Calculated properties

## Ga<sub>2</sub>TaNbO<sub>8</sub> (space group #3)
DFT (r2SCAN) results
ε<sub>s</sub>: 23.0

## Ba2MgS2Br2 (space group I4/mmm), +1% biaxial strain in the (100) plane
DFT (PBEsol) results
ε<sub>s</sub>: 15.4

## orthorhombic ZnSiN<sub>2</sub>, under +1.8% shear between [001] and [100]
DFT (r2SCAN) results
ε<sub>s</sub>: 9.4

## CaMoO<sub>4</sub> (space group #13)
DFT (PBEsol) results
remark: doubtful: it relaxed to a cell whose proportions differ from the given one's by over 8%
ε<sub>s</sub>: 13.8
lab value: CaMoO4 (I41/a): static permittivity = 9.5 (ceramic, microwave, sintered with Y2O3-Li2O aid at 775 C)

## Rb<sub>2</sub>NaAlF<sub>6</sub> (space group #164)
DFT (PBEsol) results
ε<sub>s</sub>: 5.4

## Sn<sub>3</sub>SbO<sub>4</sub>F<sub>3</sub> (space group #146)
DFT (PBEsol) results
ε<sub>s</sub>: 25.0

## CsRb<sub>2</sub>KS<sub>2</sub> (space group #115), +3.6% uniaxial deformation along [100]
DFT (PBEsol) results
ε<sub>s</sub>: 6.9

## B2PAs (space group I-42d), -4.5% uniaxial strain along [110], other dimensions held
r2SCAN+D3(BJ) results
remark: doubtful
ε<sub>s</sub>: 9.2

## CsInW2O8 (space group P-3m1), -3% biaxial strain in the (10-10) plane
DFT (PBEsol) results
ε<sub>s</sub>: 5.8

## scheelite YNbO<sub>4</sub>
DFT (PBEsol) results
ε<sub>s</sub>: 21.0

## KLaS<sub>2</sub> (space group #166), -3% uniaxial deformation along [1-100]
DFT (r2SCAN) results
ε<sub>s</sub>: 11.8

## cubic AlP
DFT-LDA results
ε<sub>s</sub>: 10.5
lab value: static permittivity = 9.8 (zincblende, 298 K)

## Pt2IBr3 (space group P1), -3% biaxial strain in the (001) plane
DFT (r2SCAN) results
ε<sub>s</sub>: 6.9

## CsRb2Ir3S6 (space group Cm)
DFT (PBEsol) results
ε<sub>s</sub>: 11.2

## SiCN<sub>2</sub> (space group #31), (001)-plane biaxial strain: +2%
DFT (r2SCAN) results
ε<sub>s</sub>: 8.1

## MgCdO<sub>2</sub> (space group #160), at 4 GPa
AM05 results
remark: doubtful
ε<sub>s</sub>: 8.1

## LaBiO<sub>2</sub>Se (space group #11)
DFT (PBEsol) results
ε<sub>s</sub>: 28.9

## TiGe<sub>2</sub>O<sub>6</sub> (space group #162)
DFT (r2SCAN) results
ε<sub>s</sub>: 34.8

## BaCdH<sub>2</sub>O<sub>2</sub>F<sub>2</sub> (space group #6)
r2SCAN+D3(BJ)-ATM results
ε<sub>s</sub>: 10.1

## SrMg3SnN4 (space group Cm)
DFT (r2SCAN) results
ε<sub>s</sub>: 18.0

## KVOBr<sub>3</sub>Cl (space group #1), under biaxial strain of +1.5% in the (001) plane, other dimensions fixed
DFT (PBEsol) results
remark: doubtful
ε<sub>s</sub>: 8.6

## Zn6S3Te2Se (space group C2)
DFT (r2SCAN) results
ε<sub>s</sub>: 9.7

## Lu<sub>3</sub>InS<sub>6</sub> (space group #146)
DFT (PBEsol) results
ε<sub>s</sub>: 18.0

## NaLiSn<sub>2</sub>I<sub>6</sub> (space group #146)
DFT (PBEsol) results
ε<sub>s</sub>: 25.4